Computed values

Co4HfZrSi4 (Cmmm), +1.8% shear strain between [010] and [100]
functional: GGA-PBE
mean density of states in a window of roughly ±0.2 eV centred on E_F: 0.507 states/eV per atom
energy relative to the unstrained structure: 1.575 meV/atom
τ_shear: 2.079 GPa

NaAu2Ni2P4 (P-3m1)
functional: DFT-LDA
remark: doubtful
mean density of states in a window of roughly ±0.2 eV centred on E_F: 0.492 states/eV per atom

Nb3Mo3Al2 (Pmm2)
functional: WC
mean density of states in a window of roughly ±0.2 eV centred on E_F: 0.918 states/eV per atom

Bi2RuAlO6 (Fm-3m), at 6 GPa
functional: GGA-PBE
mean density of states in a window of roughly ±0.2 eV centred on E_F: 0.437 states/eV per atom
spin polarization near the Fermi level: -9.87 %